First-principles data

When CoFe (Pm-3m) is measured, the ordered moment is 3 μB (B2, for Fe, ordered alloy, approximate value, polarised neutron diffraction). Calculations on CoFe (space group Pm-3m, No. 221) with TM yield a DOS near EF (about ±0.2 eV) of 0.687 states/eV per atom, an avg. Fermi velocity vF of 3.807 10⁵ m/s, a spin polarisation near the Fermi level of -58.13 % and a largest atomic spin magnetic moment of 2.776 μ_B. With PET-OMat-S+D3(BJ) (machine-learned potential), we obtain for FeTa2S6 (space group Cm) a G_VRH of 34.28 GPa, an aggregate Young's modulus Y (VRH) of 86.35 GPa and a VRH Poisson's ratio of 0.260. With r2SCAN meta-GGA, we obtain for a slab cut parallel to the (10-10) plane of Hf2Si (about 12 Å thick, with Zr for the outermost Hf) a work function Φ of 3.74 eV. With optPBE-vdW, we obtain for a slab cut parallel to the (001) plane of AgFeO2 (about 10 Å thick (on the ordered crystal's own axes), with Cu for the outermost Ag) a work function Φ of 4.88 eV. With HISS, we obtain for a sheet of YBr3 (space group R-3) (3 layers) a calculated minimum direct band gap of 5.843 eV and an orientationally averaged effective hole mass (harmonic average) of 4.340 m0. Calculations on substitutional scandium on the lanthanum site in Rb2LaOsO6 (space group Fm-3m, No. 225) (1 in 4) with r2SCAN+SOC yield a DOS near EF (about ±0.4 eV) of 0.416 states/eV per atom. With r2SCAN meta-GGA, we obtain for the (11-20) surface of HfTi3As2P2 (space group P3m1) (7.1 Å film) a DOS near EF (about ±0.2 eV) of 0.704 states/eV per atom. With PET-OMat-S (machine-learned potential), we obtain for HfZr7Fe2Ni2As4 (space group Cm, No. 8) a G_VRH of 65.74 GPa, an aggregate Young's modulus Y (VRH) of 169.5 GPa, a maximum phonon frequency at Γ (simulation cell) of 265.8 cm-1, a ΔH_mix relative to Zr4FeNiAs2 (Pm) and Hf4FeNiAs2 (Pm) of -2.384 meV per atom, a VRH Poisson's ratio of 0.289 and a longitudinal wave speed cL in a polycrystal of 5.309 km s⁻¹. Calculations on substitutional arsenic on the selenium site (site 4 of 6) in MgCd3Zn2Se6 (space group Cm, No. 8) (1 in 18) with TM yield a total spin moment ms of the cell of 1 μ_B and a largest atomic spin magnetic moment of 0.218 μ_B. With rev-vdW-DF2, we obtain for S substituting for Se in Y4AsP2Se (space group P2/m) (1 in 4) (remark: doubtful: it includes the strain energy of another functional's geometry) a ΔE_sub of -0.61 eV. With HSE06+D3, we obtain for In6AlGaSe6S2 (space group P1, No. 1) a volume of 28.0 Å³ per atom. Calculations on Zr3NbS8 (space group R-3m) with rev-vdW-DF2 yield a ΔEf of -1.58 eV per atom.